Simulation summary

Within PET-OMat-S (machine-learned potential), ordered Al0.375Ga0.625P0.5As0.5 (P-1, No. 2) (remark: doubtful: the cell and its end members may not have kept one structure) is found to have an energy of mixing from Al2PAs and Ga2PAs in the C2/m structure of 7.833 meV/atom.
AlGa7P4As4 (P-1) was studied in GFN1-xTB (tight binding) (remark: doubtful: it includes the strain energy of another functional's geometry), where its energy of mixing from Al2PAs and Ga2PAs in the C2/m structure equals -20.36 meV/atom.